Calculated properties

According to SCAN, Rb2Li2PbO4 (C2/m) has a hole effective mass mh* harmonically averaged over directions of 2.211 m₀.